{"compound": "Ta2N (ditantalum nitride)", "space_group": "P-31m, #162", "system": "vacancy-mediated migration of Zn, on Ta's site, paired with a vacancy of Ta", "method": "optB86b-vdW on r²SCAN geometries", "remark": "not checked against measurements; activation energies built on it missed their lab check", "barrier to migration parallel to the (001) plane [eV]": 3.53, "upper bound on the 3D migration barrier [eV]": 3.71, "E_saddle,max (solute hops) − E_min (solute–vacancy pair) [eV]": 0.43}
{"compound": "wurtzite AlN", "space_group": "P63mc", "system": "Zn on Al's site next to interstitial H, charge -1, spin 1/2, about Cs symmetry, nucleus: N with 4 Al at 1.88 to 1.91 Å, 2.33 Å from the atom with the most spin", "method": "PBEsol on HSE06 geometries", "remark": "this charge is never the stable one", "isotropic ¹⁴N hfcc [MHz]": 7.46, "¹⁴N dipolar HFCC A_dip (A∥ = A_iso + 2A_dip) [MHz]": 2.83, "¹⁴N NQCC [MHz]": -0.08, "atomic spin population (Voronoi partitioning) [electrons]": 0.054}
{"compound": "CaMgSi2O6 glass", "system": "reaction Si-O + HF → Si-F + H-O of one molecule with one Si-O bond, lowest found in a search over such bonds", "method": "rev-vdW-DF2 on r²SCAN+rVV10 geometries", "remark": "the same calculation in r2SCAN+rVV10 missed its lab check on reaction energies; a learned potential made the glass; the search is unsure in glasses with a metal", "reaction energy relative to the gas-phase molecule and the pristine glass (negative = exothermic) [eV]": -1.16}
{"compound": "oxygen vacancy (V_O) in the vicinity of the Al2SiO5/GaN(0001) interface", "system": "3.7 Å into the amorphous Al2SiO5 from interface 2, the N face, (000-1), of GaN against Al2SiO5, at a site bonded to 1 Al + 1 Si", "method": "HISS", "remark": "one site in one model; a metastable level in HSE06; includes a wider rearrangement of the stack; not converged with the cell's size; the same calculation in HSE06 missed its lab check", "energy of the +1/0 transition level relative to the valence-band edge of GaN [eV]": 3.31}
{"compound": "TiN(001)/m-HfO2(010)/TiN(001) stack with 7.5 extra O atoms per nm²", "system": "added O atom (bonded to 4 Ti at 1.98 to 2.27 Å; 0.3 Å into the electrode from the electrode's outer plane) at interstitial O (0.3 Å into the electrode from the electrode's outer plane) in a stack", "method": "LAK ΔSCF on r²SCAN geometries", "remark": "atoms' shifts narrowly missed their lab check; one small model of the interface; includes a wider rearrangement of the stack; atoms move off their sites", "Fermi-level-referenced O 1s binding energy (calibrated with one measured line) [eV]": 530.38}
{"compound": "amorphous In-Ga-O with In:Ga = 1:5", "system": "Ga atom (bonded to 4 O; 3.77 Å from the defect) at interstitial H (charge -1; as H on metal; nearest metals In at 1.8 Å, Ga at 2.5 Å, Ga at 2.7 Å, Ga at 2.9 Å and Ga at 3.0 Å)", "method": "r²SCAN", "remark": "such values missed their lab check; a learned potential made the glass; usually not the lowest form at this charge", "⁷¹Ga C_Q [MHz]": -15.5, "quadrupolar asymmetry": 0.54}
{"compound": "tetragonal ZrO2:Sr,W (P42/nmc, 6.25% Sr and 6.25% W relative to all cations)", "system": "stress-free, one quasi-random Zr28Sr2W2O64 cell", "method": "r²SCAN", "remark": "not checked against measurements", "shortest edge length of the pseudo-cubic unit cell [Å]": 5.125, "intermediate axis length of the pseudocubic unit cell [Å]": 5.129, "longest pseudocubic lattice parameter [Å]": 5.296}
{"compound": "oxygen diffusion along the (11-23)[1-100] symmetric tilt grain boundary in hexagonal close-packed ruthenium", "method": "GGA-PBEsol", "remark": "the same calculation in r2SCAN missed its lab check", "E_seg relative to the most stable bulk Ru site (negative = bound) [eV]": -1.89}